Calculations on the V_Ni–I complex in nickel monoaluminide in Pm-3m, No. 221 (I next to 8 Al and 6 Ni) with DFT-r2SCAN (remark: not checked against measurements; the lowest interstitial has a host atom off its site, which may take a high barrier to reach; the small cell strains the interstitial, raising its energy) yield a ZPE-uncorrected E_bind(I_i–vacancy) with attraction taken as positive of 4.25 eV and an interstitial I–vacancy binding energy including zero-point energy (positive = attractive) of 4.25 eV.